First-principles data

When an isolated slab with 3 metal-atom layers built from bulk P42/nmc Hf0.5Zr0.5O2 in the (101) orientation (4 H2O adsorbed on each side of the slab per 45 Å² cell, Hf and Zr on alternating planes, indexed to a 3.6 × 3.6 × 5.2 Å bulk cell) is calculated with r²SCAN+rVV10 (remark: not checked against measurements; it may have no barrier to the lower form; sensitive to the arrangement of H; only metastable), the spacing between cation layers 1 and 2 (counted from the face with the higher vacuum level) is 2.994 Å and the spacing between cation layers 2 and 3 (counted from the face with the higher vacuum level) is 2.998 Å.
When the reaction SiH2Cl* → SiHCl* + H* (decomposition of an adsorbed fragment; the group's H moves to a surface Si atom that is two bonds from its site, and its Si atom bonds to a surface Si atom that is bonded to its site) at two neighbouring rebonded atoms at a step's foot (Si-SiH2Cl and Si-Cl) on otherwise clean, 2×1-reconstructed (001) face of silicon with rebonded steps of type SB (surface cell area 4.73 nm²) is calculated with RPBE//r²SCAN+rVV10 (remark: not checked against measurements; a bare dimer is flat rather than buckled in some state; its electronic state is in doubt; the steps were kept buckled, though a level form with spins is lower in some methods), the reaction energy is -0.37 eV and the reaction energy (to the product, at the best site found) is -0.54 eV.
When Ge on C's site in 3C-SiC in F-43m is calculated with DFT-HSE06, the lowest stable charge is 0.00 e.
When CN on Mo/N-terminated β-Mo2N(001) is calculated with rev-vdW-DF2 (remark: this method missed its lab check), the formation energy (against CH4(g), NH3(g) and H2(g)) is 1.07 eV.
When gaseous SeI2 (name: selenium diiodide) is calculated with ωB97M-V//ωB97X-D3(BJ) (remark: not checked against measurements; spin-contaminated; probably a little low, as the bonds to iodine come out too short), the anion vertical detachment energy is 3.41 eV.
We ran ωB97M-V//ωB97X-D3(BJ) on the gas-phase dissociation GeH2(iPr) → GeH2 + iPr (remark: not checked against measurements) and found that its bond dissociation energy at 0 K is 1.79 eV.
We ran r²SCAN+rVV10 on F substituting for S in free-standing monolayer 1T-SnS2 (remark: depends on the cell's size; a carrier spreads over the cell; such values missed their lab check) and found that its transition level above valence band (+1/0) is 1.55 eV, its transition level below conduction band (+1/0) is 0.41 eV and its transition level relative to the vacuum level (+1/0) is -5.57 eV.
When the aqueous cleavage of the Si-O bond of Si(OH)3-OC2H5 (a cluster model of deposited SiO2) by HF2⁻ (with 3 extra explicit water molecules and 1 M etchant, via an associative route) is calculated with PBE0-D3(BJ)/SMD//B3LYP-D4 (remark: this method missed its lab check), the Gibbs energy barrier at 25 °C (largest rise from the reactants or any minimum reached first) is 52.5 kJ/mol and the log10 of the Eyring rate per bond in s⁻¹ (25 °C, 1 mol/L of etchant) is 3.6.
When cleavage of chlorine from surface-bound SiClF3, with SiF3 and Cl both staying adsorbed, on C54-TiSi2(111) terminated by silicon is calculated with r²SCAN+rVV10//rev-vdW-DF2 (remark: the same calculation in rev-vdW-DF2 missed its lab check), the activation barrier from the adsorbed reactant is 0.81 eV and the energy of the transition state relative to the gas-phase reactant is 0.53 eV.
We ran HISS on N on O's site in amorphous In-Ga-Zn oxide (In:Ga:Zn = 3:1:1) (at an O site originally bonded to Ga at 1.85 Å, Ga at 1.95 Å, In at 2.16 Å) (remark: a learned potential made the glass; not checked against measurements, and a related check on crystals missed; one site in one model) and found that its transition level below conduction band (+1/-1) is 0.24 eV and its transition level above valence band (+1/-1) is 2.66 eV.
When an O atom (bonded to 4 In at 2.14 to 2.23 Å) in In-Ga-Zn oxide (amorphous, 10:1:1 metal atomic ratio) (non-defective cell, melt-quench realization 1) is calculated with LAK on r²SCAN geometries (remark: such values missed their lab check; a learned potential made the glass), the quadrupole coupling C_Q of ¹⁷O is 2.02 MHz.
When an unsupported (001) nanosheet comprising 6 cationic layers of orthorhombic Pca21-HfO2 (polar c axis, -3% in-plane biaxial strain, 1 OH⁻ on the P+ face and 1 H⁺ on the P− face per 25 Å²) is calculated with PBEsol on r²SCAN+rVV10 geometries (remark: not checked against measurements), the surface energy (mean of both faces, relative to the equally strained crystal and free H2O at 0 K) is 1.26 J/m², the energy relative to the bulk monoclinic (P21/c) phase without strain and free H2O at 0 K is 479.4 meV per cation and the energy of the equally strained crystal that it was cut from relative to the bulk monoclinic (P21/c) phase without strain is 157.1 meV per cation.
We ran HISS on N_Ga in gallium mononitride (N↑ − N↓ equivalent to 0 μB at q = 0 and 1 μB at q = -1, higher-lying local minimum at q = 0) (remark: such values missed their lab check) and found that its emission width at 0 K (electron capture at charge 0) is 0.41 eV and its emission width at 0 K (hole capture at charge -1) is 0.50 eV.
When the etch step (*N)2(*NH)SiH + H2O(g) → (*N)2(*NH)Si(OH) + H2(g) (H2O replacing H) on β-Si3N4(0001) with 6.0 × 10¹⁴ NH2/cm² and 6.0 × 10¹⁴ NH/cm² (1.50 nm² supercell) is calculated with r²SCAN+rVV10, the Si-O distance at the transition state (a bond that the reaction forms) is 1.96 Å, the H-H distance at the transition state (a bond that the reaction forms) is 1.01 Å, the O-H distance at the transition state (a bond that the reaction breaks) is 1.19 Å, the Si-H distance at the transition state (a bond that the reaction breaks) is 1.73 Å and the lower bound on the transition state's imaginary frequency is 1042 cm-1.
When an intermediate of the gas-phase ligand exchange TiBr4 + Al(N(CH3)2)3 → Ti(N(CH3)2)Br3 + Al(N(CH3)2)2Br (singlet, with both the reactant and the product bonds) is calculated with ωB97X-D3(BJ), the Ti-Br distance (bond that the reaction breaks) is 2.68 Å, the Ti-Br Mayer bond order (bond that the reaction breaks) is 0.60, the Al-N distance (bond that the reaction breaks) is 1.99 Å, the Al-N Mayer bond order (bond that the reaction breaks) is 0.53, the Ti-N distance (bond that the reaction forms) is 2.01 Å and the Ti-N Mayer bond order (bond that the reaction forms) is 0.79.
We ran RPBE ΔSCF on r²SCAN+rVV10 geometries on a Cl atom (bonded to 3 Mo of the surface) of reacted ClF3 (split into Cl (on Mo) and 3 × F (on Mo)) on bare (110)-oriented molybdenum surface (coverage 0.89 × 10¹⁴ cm⁻²) (remark: its lab check passed, but had no case like this; other products may be lower) and found that its core-level Cl 2p3/2 binding energy (from the Fermi level, calibrated to one measured line) is 199.43 eV.
When Ru_Ta in B-ditantalum pentoxide is calculated with DD-RSH-CAM, the emission width at 300 K (electron capture at charge 0) is 0.69 eV.
When a single gas-phase pair of neutral Ne and K atoms (zero of energy at infinitely separated atoms, lowest electronic state obtained) is calculated with scalar-relativistic ωB97M-V (remark: not checked against measurements), the interaction energy (1.5 Å apart) is 8.375 eV, the interaction energy (1.6 Å apart) is 5.635 eV, the interaction energy (1.8 Å apart) is 2.505 eV, the interaction energy (2 Å apart) is 1.107 eV, the interaction energy (2.2 Å apart) is 0.501 eV and the interaction energy (2.4 Å apart) is 0.243 eV.
When the reaction [C7H5O]* + HfCp(NMe2)3 → NMe2* + [C7H5O]Hf(C5H5)(NMe2)2* (HfCp(NMe2)3 = (cyclopentadienyl)tris(dimethylamido)hafnium) at a full inhibitor layer of benzaldehyde (bound by benzaldehyde → C7H5O* + ½ H2; 2.5 per nm²), less one molecule per cell, on bare Ru(0001) (1.57 nm² cell, gas at 10 Pa) is calculated with transition-state theory on rev-vdW-DF2//r²SCAN+rVV10 (remark: not checked against measurements; an unconfirmed saddle; with estimated vibrations), the log10 of the rate constant of the reaction from the adsorbed state in s⁻¹ (250 °C) is -3.6.
We ran PBE0-D3(BJ)//ωB97X-D3(BJ) on the gas-phase dissociative electron attachment e⁻ + GeCl4(py) → GeCl4⁻ + pyridine (py: pyridine) (remark: not checked against measurements) and found that its thermochemical threshold energy at 0 K is -1.81 eV.
We ran transition-state theory on r²SCAN+rVV10 on one H2 molecule in hydrogenated amorphous silicon carbide (SiC:H) with 42% H (modelled as Si40C44H60) (at one cell's bottleneck, in a ring of 12 Si and 12 C atoms, centred 1.54 Å from the nearest atom of the undisturbed glass, closest contact H to H 1.50 Å) (remark: not checked against measurements; the glass is a bond-switching model; uncertain by an order of magnitude or more; a real film may be far more permeable) and found that its log10 of the permeability in mol/(m s Pa) (that cell's, dilute gas, 25 °C) is -28.7, its log10 of the permeability in mol/(m s Pa) (that cell's, dilute gas, 200 °C) is -22.9 and its log10 of the permeability in mol/(m s Pa) (that cell's, dilute gas, 400 °C) is -20.0.
We ran r²SCAN+rVV10 on aluminum substituted on the hafnium site at the 180° domain wall on (010) in ferroelectric Pca2_1 HfO2 (tetragonal mode preserved across the wall, polar layers in registry, charge state -1, defect at (0, 0, 0) in the nonpolar parent cell, one defect per 53 Å² of wall) and found that its shortest bond of Al (at its best place at the wall) is 1.89 Å, its Bader charge of Al (at its best place at the wall) is 2.60 e, its shortest bond of Al (in its preferred domain) is 1.84 Å and its Bader charge of Al (in its preferred domain) is 2.59 e.
When a Co atom (in C10H10Co2O4; bonded to 4 C and H, and to 2 Rh of the surface) of reacted dicobalt hexacarbonyl tert-butylacetylene (split into C10H10Co2O4 (on Rh) and 2 × CO (on Rh)) on bare (111)-oriented rhodium surface (coverage 1.01 × 10¹⁴ cm⁻²) is calculated with RPBE ΔSCF on r²SCAN+rVV10 geometries (remark: its lab check passed, but had no case like this; its calibration, in a metal, may not carry over; other products may be lower; less sure for a transition metal in a compound), the core-level Co 2p3/2 binding energy (from the Fermi level, calibrated to one measured line) is 778.93 eV.
When gaseous ScCl3(PH3) is calculated with PBE0-D3(BJ), the dipole moment is 4.52 D, the HOMO energy is -8.75 eV, the theoretical HOMO-LUMO gap is 6.68 eV, the zero-point energy is 79.9 kJ/mol, the standard entropy at 298 K is 406 J/(mol K) and the harmonic wavenumber of the strongest infrared band is 461 cm-1.